r²SCAN+rVV10 predicts that NiCp2 adsorbed on Si(100)-(2×1), with one H on each dimer atom (coverage 0.85 per nm², intact) (remark: at best metastable, as a reacted form is lower in r2SCAN+rVV10) has a total Bader charge summed over the adsorbate atoms, net of nuclear charge of 0.00 e, a vacuum level shift ΔE_vac due to adsorption of -0.19 eV and a magnitude of the net Hirshfeld spin moment on the adsorbate of 1.97 Bohr magnetons.
transition-state theory on rev-vdW-DF2//r²SCAN+rVV10 gives (2,4-dimethylpentadienyl)(ethylcyclopentadienyl)ruthenium adsorbed on AlN(0001), with NH2 on three in four of the top Al atoms and NH3 on the rest (1.00 nm² cell, gas at 10 Pa) (remark: not checked against measurements; crowded by its periodic images; the polar slab has an unscreened field) a lg θeq for molecular adsorption at 250 °C, with no reactions considered of -8.0.
PBEsol ΔSCF on HSE06 geometries predicts that a Si atom (bonded to 4 N at 1.72 to 1.91 Å; 4.4 Å into the amorphous Si3N4 from the interface) in a stack of amorphous Al2O3 on amorphous Si3N4 (remark: atoms' shifts narrowly missed their lab check; one small model of the interface; the frozen core made Si's shifts 12% too large in test molecules) has a ΔEB(Si 2p) referenced to the average line position inside the a-Si3N4 layer of 0.38 eV, an initial-state Si 2p core-level shift with respect to the average line position inside the a-Si3N4 of 0.45 eV and a screening contribution to the Si 2p binding energy shift relative to the average in the amorphous Si3N4 interior of -0.07 eV.
DFT-PBEsol predicts that In at the Cu/TiN coincidence phase boundary with (111) planes facing each other and N-terminated TiN (A = 0.66 nm² per solute, coincidence lattice of 4:3 surface meshes, azimuthal rotation 30°, TiN strained by -2.4% and -2.4%) (remark: not checked against measurements; an idealized interface, with no sites tried inside the TiN) has a solute binding energy at the most stable site relative to a substitutional site in bulk Cu, negative if bound of -0.03 eV.
transition-state theory on r²SCAN+rVV10 predicts that the reaction Si-H + H2S → Si-SH + H2 of one molecule with one Si-H bond in Si44N62H26 supercell representing amorphous SiN:H with 20 at% H (attack at Si bearing 1 H and 3 N, leaving H attached to 1 Si, one 1.47 Å bond chosen as representative) (remark: not checked against measurements; the glass is a bond-switching model; other bonds change too; leaves out any barrier to the bond's final parting; no tunnelling or back reaction) has a log10(A/s⁻¹) at 900 °C (ZPE term included in A) of 13.4.
transition-state theory on r²SCAN+rVV10 gives bis(ethylcyclopentadienyl)ruthenium adsorbed on a full inhibitor layer of butanal (bound by butanal → C4H7O* + ½ H2; 5.9 per nm²) on clean (110) facet of Mo (simulation cell cross-section 1.54 nm²) (remark: not checked against measurements; with estimated vibrations) a base-10 logarithm of the rate constant for desorption of the intact molecule in s⁻¹ at 150 °C of 12.2.
CCSD(T)//ωB97X-D3(BJ) gives the gas-phase electron-impact dissociative ionization As(NH2)2 + e⁻ → NH2⁺ + As(NH2) + 2e⁻ (remark: not checked against measurements; a ground state's spin is unsure) a reaction threshold energy from thermochemistry at 0 K of 13.92 eV.
PBEsol on rescaled r²SCAN geometries predicts that a chlorine interstitial in ZrN (No. 225) (Cl on the N site with the host atom pushed off it, p(HCl) = p(H2) = 1 bar, assuming no compound formation) (remark: not checked against measurements; the small cell strains the interstitial, raising its energy) has a common logarithm of the equilibrium Cl-to-host atom ratio in solid solution at 100 °C of -106.2, a common logarithm of the equilibrium Cl-to-host atom ratio in solid solution at 400 °C of -61.0 and a common logarithm of the equilibrium Cl-to-host atom ratio in solid solution at 800 °C of -40.0.
DFT (r2SCAN) predicts that an O atom (bonded to 1 In, 1 Ga and 2 Zn; 3.95 Å from the defect) at interstitial H (charge -1; as a hydroxyl; nearest metals Ga at 2.3 Å, Zn at 2.4 Å, Zn at 2.5 Å, Zn at 2.6 Å and Zn at 2.6 Å) in amorphous InGaZnO_x (In/Ga/Zn molar ratio 1/3/6) (remark: not checked against measurements; a learned potential made the glass; metals trap two of the electrons, and in HSE06 such forms are almost never as stable as charge +1; includes a lasting rearrangement of the glass; without the cell's charged background, about 0.2 eV higher per unit of positive charge; with the core hole its sign may differ) has an O 1s binding energy shift in the initial-state approximation, relative to the O mean in the pristine film of 0.29 eV and an initial-state O 1s core-level binding energy shift relative to the same atom in the defect-free structure of 0.09 eV.
DFT (r2SCAN) gives Au-for-Ta substitution in amorphous TaC (mean across local environments, one per site) (remark: not checked against measurements; a learned potential made the glass) a site-substitution energy against elemental bulk Au and Ta of 3.36 eV.
ωB97M-V/SMD//B3LYP-D4 with no outer waters predicts that [Si(C6H4O2)3]²⁻ in aqueous solution (octahedral, singlet, ligand bound by 6 phenolic O; ligand, in any protonation state: catecholate) has a Si partial atomic charge (IAO) of 1.79 e and a mean intrinsic atomic orbital charge per catecholate ligand of -1.26 e.
r²SCAN + Landauer transport predicts that the CsCl-type RuAl(110) / about 10 Å of melt-quenched Ti2ON / CsCl-type RuAl(110) junction (lowest-energy of 3 small samples, layers listed bottom to top, close-packed rows parallel) (remark: this method missed its lab check on sharp joins of pure metals; a learned potential made the glass; the film is partly ordered) has an area-normalized resistance of 7.59 fΩ m², a mean electron reflectivity of 91.2 % and a Landauer conductance per unit cross-sectional area of 0.1201 ×10¹⁵ S/m².
PBEsol on HSE06 geometries gives B on C's site next to F on C's site in 4H-SiC (P63mc) (4H polytype, charge +1, spin 1/2, on the quasi-cubic site of C and the quasi-cubic site of C, about C1 symmetry, nucleus: Si with 4 C at 1.87 to 1.90 Å, 3.12 Å from the atom with the most spin) (remark: this charge is never the stable one) a net unpaired spin inside the atomic Voronoi polyhedron of 0.018 electrons.
r²SCAN+rVV10 gives a 3-layer stack of InSe in AbbA CaaC AccA stacking (sites labeled bottom to top, uppercase for anions and lowercase for cations) (remark: not checked against measurements) a VBM energy at 0.13 of the Γ→M path referenced to the vacuum level above of -5.808 eV, a layer-projected weight of the valence band maximum (VBM) on layer 1 from the bottom of 27 %, a layer-projected weight of the valence band maximum (VBM) on layer 2 from the bottom of 48 %, a layer-projected weight of the valence band maximum (VBM) on layer 3 from the bottom of 25 %, a conduction band minimum at Γ relative to the top vacuum level of -4.498 eV and a contribution of layer 1 from the bottom to the conduction band minimum of 32 %.
RPBE//rev-vdW-DF2 gives the reaction SiH3* → SiH2* + H* on Si/Ti-terminated Ti5Si3(0001) (remark: not checked against measurements; the program warned about an electronic state; its magnetic state may differ from rev-vdW-DF2's) a reaction energy for separately adsorbed reactants and products of -0.50 eV.
PBEsol ΔSCF on r²SCAN+rVV10 geometries gives a surface Ge atom (bonded to 3 Ge, and to Mo of the adsorbate; 0.5 Å below the adsorbate-free surface's top heavy atom) beside intact adsorbed MoO2Cl2 on adsorbate-free Ge(100) with buckled Ge-Ge dimers in a p(2×2) arrangement (surface concentration Γ = 0.78 nm⁻²) (remark: its lab check passed, but had no case like this; a 3p hole stands in for the 3d one) a binding energy Eb of the germanium 3d5/2 level with respect to the vacuum level of the surface without adsorbates (calibrated to one measured line) of 33.67 eV and an EB(Ge 3d5/2) − EB(substrate Ge 3d5/2) of -0.15 eV.